formula; case; method; remark; core-level Ir 4f7/2 binding energy (from the Fermi level, calibrated to one measured line) [eV]; core-level Ir 4f7/2 binding-energy shift (relative to the substrate's own line) [eV]; initial-state part of the Ir 4f7/2 shift (relative to the substrate's own line) [eV]; final-state (screening) part of the Ir 4f7/2 shift (relative to the substrate's own line) [eV]
bare Ir(111); "surface Ir atom (bonded to 9 Ir, and to O of the adsorbate; 0.1 Å above the adsorbate-free surface's top heavy atom; one of 3 alike) beside intact adsorbed Ti(OiPr)4, coverage 0.63 per nm²"; r2SCAN ΔSCF on r2SCAN+rVV10 geometries; its lab check passed, but had no case like this; 60.64; -0.17; -0.21; 0.04